Computed values

r²SCAN predicts that Ti2Ni3In2 (space group R-3m) (remark: metallic, and in good metals electrons carry most of the heat) has a B/G of 2.27, a longitudinal acoustic velocity of 5.08 km s⁻¹, a shear sound velocity of 2.68 km s⁻¹, an average elastic wave velocity vm of 2.99 km s⁻¹, a Debye temperature (ΘD) of 356 K and a κL,min of 0.93 W m⁻¹ K⁻¹.
r2SCAN+rVV10 gives tetragonal Tl6SeI4 (space group P4/mnc) a B/G of 1.51, a longitudinal acoustic velocity of 2.02 km s⁻¹, a shear sound velocity of 1.20 km s⁻¹, an average elastic wave velocity vm of 1.33 km s⁻¹, a Debye temperature (ΘD) of 119 K and a κL,min of 0.22 W m⁻¹ K⁻¹.
r²SCAN gives orthorhombic ScPdIn2 intermetallic (space group Cmcm) (remark: metallic, and in good metals electrons carry most of the heat) a B/G of 2.69, a longitudinal acoustic velocity of 4.35 km s⁻¹, a shear sound velocity of 2.17 km s⁻¹, an average elastic wave velocity vm of 2.43 km s⁻¹, a Debye temperature (ΘD) of 264 K and a κL,min of 0.64 W m⁻¹ K⁻¹.
r2SCAN+rVV10 predicts that triclinic Al2ZnTe2Se2 (space group P1) has a B/G of 1.68, a longitudinal acoustic velocity of 3.99 km s⁻¹, a shear sound velocity of 2.30 km s⁻¹, an average elastic wave velocity vm of 2.55 km s⁻¹, a Debye temperature (ΘD) of 253 K and a κL,min of 0.53 W m⁻¹ K⁻¹.
r²SCAN gives WPd6Ga (space group P4/mmm) (remark: metallic, and in good metals electrons carry most of the heat) a B/G of 2.49, a longitudinal acoustic velocity of 4.95 km s⁻¹, a shear sound velocity of 2.53 km s⁻¹, an average elastic wave velocity vm of 2.84 km s⁻¹, a Debye temperature (ΘD) of 344 K and a κL,min of 0.93 W m⁻¹ K⁻¹.
r²SCAN gives tetragonal Sr3LaPd4 intermetallic (space group P4/mmm) (remark: metallic, and in good metals electrons carry most of the heat) a B/G of 2.38, a longitudinal acoustic velocity of 3.36 km s⁻¹, a shear sound velocity of 1.75 km s⁻¹, an average elastic wave velocity vm of 1.95 km s⁻¹, a Debye temperature (ΘD) of 198 K and a κL,min of 0.44 W m⁻¹ K⁻¹.
r²SCAN predicts that rhombohedral SrNi2Cu intermetallic (space group R-3m) (remark: metallic, and in good metals electrons carry most of the heat) has a B/G of 2.26, a longitudinal acoustic velocity of 4.47 km s⁻¹, a shear sound velocity of 2.36 km s⁻¹, an average elastic wave velocity vm of 2.64 km s⁻¹, a Debye temperature (ΘD) of 296 K and a κL,min of 0.73 W m⁻¹ K⁻¹.
r2SCAN+rVV10 gives orthorhombic rubidium silver iodide Rb2AgI3 (space group Pnma) a B/G of 2.22, a longitudinal acoustic velocity of 2.32 km s⁻¹, a shear sound velocity of 1.23 km s⁻¹, an average elastic wave velocity vm of 1.37 km s⁻¹, a Debye temperature (ΘD) of 119 K and a κL,min of 0.22 W m⁻¹ K⁻¹.